compound  symmetry  theory  remark  D(E) averaged from about 0.2 eV below to about 0.2 eV above E_F [states/eV per atom]  average Fermi velocity [10⁵ m/s]
intermetallic CuSn2  Fm-3m, No. 225  r²SCAN+SOC  doubtful  0.470  10.81